First-principles data

compound & case & method & remark & classical activation energy for electron capture at charge +3, from the CC diagram [eV] & Marcus barrier for electron capture in charge state +3 [eV] \\
\hline
monoclinic hafnia & As_{O}, O site, CN = 4 (Hf), d_avg = 2.20 Å, M = 0 μB (q = +3), 1 μB (q = +2), metastable at q = +2 & r²SCAN & it has rearranged away from the named sites; one charge is never the lowest (negative U); from an extrapolated curve; such barriers missed their lab check, and real ones can be far lower & 0.01 & 0.00 \\